Computed values

| compound | space group | case | method | remark | defect formation energy [eV] |
|---|---|---|---|---|---|
| Hf2ZrNi4Si4 | C2/m, No. 12 | Ni_Si^× defect (9-fold site), 33-atom host supercell, chemical potentials taken from the elemental phases | HSE06 hybrid DFT | doubtful: it includes the strain energy of another functional's geometry | 2.09 |